Simulation summary

GaCrB2O6 (No. 148), at a temperature of 300 K by r2SCAN+U => third-order force as a percentage of the second-order force for classical thermal displacements 12, percentage share of four-phonon interactions in the scattering of heat-conducting phonons 3, off-diagonal contribution to lattice thermal conductivity in percent 1